Calculated properties

r2SCAN+rVV10 predicts that the reaction HfCp(NMe2)3 → C11H22HfN3* + H* (by C-H scission; HfCp(NMe2)3 = (cyclopentadienyl)tris(dimethylamido)hafnium) at a full inhibitor layer of (dimethylamino)dimethyl(octyl)silane (bound by SiMe2(nOct)(NMe2) → SiC12H28N* + ½ H2; 1.3 per nm²), less one molecule per cell, on bare Cu(111) surface (1.48 nm² cell) has a Bader charge of the reacting Cu atom at the transition state of 0.05 e, a Bader charge of the reacting C atom at the transition state of 0.59 e and a Bader charge of the reacting H atom at the transition state of -0.26 e.